| compound | symmetry | case | theory | remark | result | measured |
|---|---|---|---|---|---|---|
| CaMgF4 | - | (001) film, about 8 Å thick (on the ordered crystal's own axes), with Cl for the outermost F | DFT (PBEsol) | - | electron affinity (EA) 2.3 eV | - |
| α-V2O5 | Pmmn | Br_O (1-fold site), site fraction 1/20 | vdW-DF | - | calculated width of the largest electronic gap close to EF 1.764 eV; calculated electronic gap between occupied and empty levels 0.000 eV | undoped V2O5 (Pmmn): band gap 2.23 eV |
| Ir8Pt intermetallic | I4/mmm | - | HSE06 hybrid DFT | doubtful: it includes the strain energy of another functional's geometry | ΔEf 0.0 eV atom⁻¹ | - |
| Ag4Hg2Sn2Se3STe4 | Cm | - | DFT (PBEsol) | - | ρ 6.489 g/cm3; average nearest-neighbour interatomic distance 2.610 Å; unit-cell parameter a 12.32 Å; b 8.886 Å; length of lattice vector c 8.648 Å; conventional-cell β 90.08 ° | - |
| B2O3-II (010) surface | - | 4.6 Å thick film | DFT (PBEsol) | - | electron affinity (EA) 1.6 eV | - |
| TlHCl2 | P21/m | sheet, 3 layers | HSE06 hybrid DFT | - | valence band maximum below the vacuum level 7.3 eV | - |
| TiMo3Se4Te4 | P3m1 | S_Se (site 2 of 4), site fraction 1/12 | mBEEF | doubtful: it includes the strain energy of another functional's geometry | substitutional energy -0.2 eV | - |
| uranium silicide (USi) | Pnma | (010) surface plane, 7.0 Å thick film | r2SCAN meta-GGA | - | total magnetic moment per atom 0.9 μB per atom | - |
| zirconium palladium germanide (Zr2PdGe2) | P4/mbm | - | DFT (PBEsol) | - | electronic DOS in a window of about ±0.4 eV centered on the Fermi energy 0.471 states/eV per atom | - |
| SrRhZnIn | R3m | Ir substituting for Rh, 1 in 8 | DFT (PBEsol) | - | substitutional energy 0.3 eV | - |
| BaSrSiO4 | P2_1/m | V_O^0 (site 1 of 3), periodic cell with 28 atoms | r2SCAN meta-GGA | - | average nearest-neighbor outward relaxation at the defect site -0.152 Å; maximum displacement of a host atom from its unrelaxed position 0.181 Å | - |
| bismuth copper oxide (Bi2CuO4) | I4/mmm | - | HSE06 hybrid DFT | - | calculated band gap 0.0 eV | Bi2CuO4 (P4/ncc): band gap 1.7 eV |
| magnesium aluminum indium telluride (Mg2AlIn3Te8) | C2 | - | WC | doubtful: it includes the strain energy of another functional's geometry | ΔEf -0.4 eV atom⁻¹ | - |
| Ba3Mg2Al7 intermetallic | C2/m | Li_Mg, site fraction 1/6 | r2SCAN meta-GGA | - | unit-cell parameter a 10.38 Å; b 5.993 Å; length of lattice vector c 10.13 Å; avg. dopant–NN distance (6 neighbors) 2.884 Å; lattice volume change on a per-atom basis -0.420 % | - |
| PtCuAl4 intermetallic | C2/m | (001) surface plane, 21.1 Å thick film | r2SCAN meta-GGA | - | vacuum work function 4.5 eV | - |
| yttrium iron platinum silicide (Y2FePt3Si4) | C222 | La_Y, site fraction 1/6 | r2SCAN meta-GGA | - | unit-cell parameter a 5.781 Å; b 5.786 Å; length of lattice vector c 9.995 Å; avg. dopant–NN distance (16 neighbors) 3.207 Å; lattice volume change on a per-atom basis 1.196 % | - |
| Ti3Ir2Pt intermetallic | P4/mmm | - | r2SCAN meta-GGA | - | unit-cell parameter a 2.889 Å; length of lattice vector c 10.82 Å; ρ 13.30 g/cm3; average nearest-neighbour interatomic distance 2.707 Å; minimum nearest-neighbour distance 2.687 Å | - |
| hafnium zirconium titanium nitride (HfZrTi2N4) | R-3m | Ta_Hf, site fraction 1/4 | rev-vdW-DF2 | doubtful: it includes the strain energy of another functional's geometry | substitutional energy 1.6 eV | - |
| BaCaAg2Zn2 intermetallic | P-3m1 | (11-20) surface plane, 9.3 Å thick film | r2SCAN+SOC | - | electronic DOS in a window of about ±0.2 eV centered on the Fermi energy 0.582 states/eV per atom | - |
| MnAu14Ge | Amm2 | neutral Au vacancy (site 4 of 7), 32-atom cell | HSE06 hybrid DFT | - | electronic DOS in a window of about ±0.4 eV centered on the Fermi energy 0.289 states/eV per atom; DOS spin polarization near EF -4.93 %; max. atomic spin moment ms 4.519 μB | - |
| TaNi3 intermetallic | P6_3/mmc | Nb_Ta, site fraction 1/6 | GAM | - | electronic DOS in a window of about ±0.4 eV centered on the Fermi energy 0.647 states/eV per atom | - |
| Zr4TiZn intermetallic | P4/mmm | (101) surface plane, 9.0 Å thick film | DFT (PBEsol) | - | electronic DOS in a window of about ±0.2 eV centered on the Fermi energy 1.355 states/eV per atom | - |
| yttrium vanadium oxide (Y2V2O7) | C2/m | (110) surface plane, 16.0 Å thick film | HISS | doubtful | valence band maximum below the vacuum level 4.2 eV | - |
| strontium oxide (SrO3) | Aea2 | (100) surface plane, 14.7 Å thick film | DFT (PBEsol) | - | valence band maximum below the vacuum level 4.1 eV | - |
| Ti3Co2Cu3 intermetallic | P-62m | - | r2SCAN+rVV10 | - | ΔEf -0.2 eV atom⁻¹ | - |
| Zr4Ta4Rh intermetallic | I4/mmm | - | HSE12s | - | volume per atom 19 Å3/atom | - |
| WCr3 intermetallic | Fm-3m | (110) surface plane, 8.2 Å thick film | DFT (PBEsol) | - | specific surface energy 3.5 J/m² | - |
| MoRh4 intermetallic | I4/m | - | optB86b-vdW | - | electronic DOS in a window of about ±0.2 eV centered on the Fermi energy 1.187 states/eV per atom | - |
| ZrPdAl5 intermetallic | P4/mmm | Pt_Pd, site fraction 1/4 | HSE06 hybrid DFT | - | electronic DOS in a window of about ±0.4 eV centered on the Fermi energy 0.314 states/eV per atom | - |
| Zr2CuP | Amm2 | neutral P vacancy, 28-atom cell, from the pure elements | HSE06 hybrid DFT | doubtful: it includes the strain energy of another functional's geometry | formation energy 5.1 eV | - |
| TiNb2Mo intermetallic | F-43m | (110) surface plane, 6.8 Å thick film | PET-OMat-S (machine-learned potential) | - | specific surface energy 1.9 J/m² | - |
| FeCoSn4 intermetallic | I422 | Sn_Fe^0, periodic cell with 24 atoms | r2SCAN meta-GGA | - | electronic DOS in a window of about ±0.4 eV centered on the Fermi energy 0.529 states/eV per atom; DOS spin polarization near EF -16.51 %; max. atomic spin moment ms 2.672 μB | - |